Simulation summary

Q: What does MACE-MPA-0 (machine-learned potential) give for PbGe₉ in I-4m2, No. 119?
A: The formation energy is 0.1 eV/atom.

Task: estimate the PBEsol result for PbNiPt₂O₆ in Cmmm, No. 65.
Answer: volume 12 Å³/atom